Computed values

Formula & Symmetry & System & Functional & Result \\
\hline
LaPd$_4$Zn$_7$Ga & Cm & far configuration & DFT-r2SCAN & lattice constant a 10.37 Å; lattice constant b 8.801 Å; lattice constant c 10.37 Å; shortest distance between the two Ga atoms 4.452 Å \\
Ti$_4$FeNi & Cmmm & (100) facet, 8.4 Å thick film & DFT (LDA) & density of states within about 0.2 eV of the Fermi level 1.114 states/eV per atom \\